Simulation summary

r2SCAN predicts that NiPdSb2 in P-3m1, #164 has a width of the hyperbolic range of photon energy of 0.00 eV, a chroma C* of 12, a lightness L* of 83, a redness a* of 1, a yellowness b* of 12 and a least plasma energy over polarisations of 4.67 eV.